* non-crystalline Si64C17N11O8 (at.%, mass density 2.235 g cm⁻³): r²SCAN (remark: a learned potential made the glass) static dielectric constant 11.798
* non-crystalline Si0.95B0.05O0.64N0.89: r²SCAN (remark: a learned potential made the glass) static dielectric constant 6.339
* non-crystalline Al2O3–HfO2 (85.2 mol% Al2O3, 14.8 mol% HfO2): r²SCAN (remark: a learned potential made the glass) static dielectric constant 10.148
* non-crystalline Ge6As39Te55 (at.%): r²SCAN (remark: a learned potential made the glass) static dielectric constant 20.058
* amorphous Si44B35Al21 oxide: r²SCAN (remark: a learned potential made the glass) static dielectric constant 4.090
* non-crystalline In2O3–SnO2 (50.4 mol% In2O3, 49.6 mol% SnO2): r²SCAN (remark: a learned potential made the glass) static dielectric constant 16.339
* non-crystalline (ZrO2)0.837(Ta2O5)0.163: r²SCAN (remark: a learned potential made the glass) static dielectric constant 22.469
* non-crystalline Si0.71Al0.19La0.1O1.01N0.57: r²SCAN (remark: a learned potential made the glass) static dielectric constant 8.682
* non-crystalline In2O3–SnO2–Ga2O3 (44.4 mol% In2O3, 38.7 mol% SnO2, 16.9 mol% Ga2O3): r²SCAN (remark: a learned potential made the glass) static dielectric constant 14.138
* non-crystalline Al0.61Si0.34B0.05O0.8N0.58: r²SCAN (remark: a learned potential made the glass) static dielectric constant 8.087
* non-crystalline Ge22Si7As11Se60 (at.%): r²SCAN (remark: a learned potential made the glass) static dielectric constant 9.445
* non-crystalline Si0.53Al0.47O0.86N0.6: r²SCAN (remark: a learned potential made the glass) static dielectric constant 7.182
* non-crystalline In2O3–SnO2 (57.5 mol% In2O3, 42.5 mol% SnO2): r²SCAN (remark: a learned potential made the glass) static dielectric constant 15.872
* non-crystalline SiO2–MgO (90 mol% SiO2, 10 mol% MgO): r²SCAN (remark: a learned potential made the glass) static dielectric constant 4.457
* non-crystalline B45N29H26 (mass density 2.031 g cm⁻³): r²SCAN (remark: a learned potential made the glass) static dielectric constant 6.151
* non-crystalline SiO2–TiO2 (90 mol% SiO2, 10 mol% TiO2): r²SCAN (remark: a learned potential made the glass) static dielectric constant 4.292